DFT results

| Compound | Symmetry | Case | Functional | Remark | Isotropic ¹⁷O hyperfine coupling a [MHz] | Axial ¹⁷O hyperfine coupling b (A∥ = a + 2b) [MHz] | Quadrupole coupling eQVzz/h of ¹⁷O [MHz] | Net spin on the atom (in its Voronoi cell) [electrons] |
|---|---|---|---|---|---|---|---|---|
| HfO2 | Pca21 | Si on Hf's site next to interstitial O, charge +1, spin 1/2, about C1 symmetry, nucleus: O with 1 O at 1.31 Å and 2 Hf at 2.25 to 2.26 Å, 1.31 Å from the atom with the most spin | PBEsol on HSE06 geometries | the electron may be partly the host's own | -11.5 | -45.9 | -14.5 | 0.264 |